DFT results

| formula | method | remark | result |
|---|---|---|---|
| non-crystalline 71ZnO·29Ga2O3 | DFT (r2SCAN) | a learned potential made the glass | static dielectric constant 12.0 |
| non-crystalline 66.7HfO2·33.3Ta2O5 | r²SCAN with HSE06's shift | a learned potential made the glass | computed Tauc band gap 4.68 eV; real part of the refractive index at 633 nm 2.146 |